Task: estimate the r²SCAN+U result for Ba4Mn3ZrO12 in R-3m.
Answer: modulus of rigidity 67.0 GPa, Young modulus 172 GPa, Poisson ratio 0.29, density 6.18 g/cm^3, modulus of hydrostatic compression 134 GPa and universal anisotropy 0.58

Task: estimate the r²SCAN+rVV10 result for AuSnPSe3 in P-1.
Answer: modulus of rigidity 11.2 GPa, Young modulus 28.1 GPa, Poisson ratio 0.26, density 6.04 g/cm^3, modulus of hydrostatic compression 17.4 GPa and universal anisotropy 2.5